Calculated properties

trigonal InGa2SbBi2 in P3m1, Ga-site Pb (PbGa) (next to 4 Bi), site fraction 1/8 by DFT (r2SCAN) -> electronic DOS in a window of about ±0.4 eV centered on the Fermi energy 0.142 states/eV per atom
YScAlN3 in P3m1, (11-20) surface, 6.4 Å film by PET-OMat-S (machine-learned potential) -> surface energy 1.71 J m⁻²
rhombohedral LaY2ScO6 in R3 by MS2 -> computed largest Eg near the Fermi energy 4.615 eV, computed occupied-unoccupied gap 4.615 eV
tetragonal Ag2InGaTe4 in I-4 by PET-OMat-S (machine-learned potential) -> average volume per atom 33.4 Å³ per atom
BaAg2HfO4 in C2/m, (010) surface, 5.1 Å film by MACE-MPA-0 (machine-learned potential) -> surface energy 0.66 J m⁻²
tetragonal GeSi2 in I-4m2, neutral vacant Si site (VSi) (next to 4 Ge), 30-atom supercell by DFT-PBE -> average outward breathing displacement of the defect's nearest neighbours -0.288 Å, largest displacement magnitude among host-lattice atoms 0.320 Å
alpha′-Ag3In in Pm-3m, (111) surface, 4.9 Å film by DFT-PBE -> electron work function 4.19 eV
orthorhombic ThPd in Pnma, (001) facet, 8.7 Å thick by r²SCAN+SOC -> electron work function 3.06 eV
tetragonal Sr2HfTiO6 in I4/m by DFT-PBEsol -> average volume per atom 12.6 Å³ per atom
tetragonal AlCu in P4/mmm, (110) facet, 11.8 Å thick by DFT-PBEsol -> surface energy 1.26 J m⁻²
trigonal Pb3SSeTe in P3m1 by PET-MAD-S 1.6 (machine-learned potential) (remark: without LO-TO splitting) -> highest phonon wavenumber at q = 0 (without LO–TO splitting) 184 cm-1
MoCo2B4 in Immm, (001) surface, 6.2 Å film by DFT (r2SCAN) -> electronic DOS in a window of about ±0.2 eV centered on the Fermi energy 0.595 states/eV per atom